We ran r2SCAN on a Co_C center in cubic diamond (C) (in the q = +1 charge state) and found that its on-site force constant of Co (in any direction) is 40.7 eV/Å².